DFT results

Within r²SCAN, Sc$_2$CoGa (Amm2) is found to have a volume per atom of 18 Å³/atom. Within r²SCAN, Lu2TiTa2Si4 (P41) is found to have a calculated density of 9.40 g/cc, an energy relative to competing phases of -6 meV atom⁻¹, a cohesive energy (E$_{coh}$) of 6.16 eV atom⁻¹ and a Fermi-level density of states of 0.48 per eV per atom.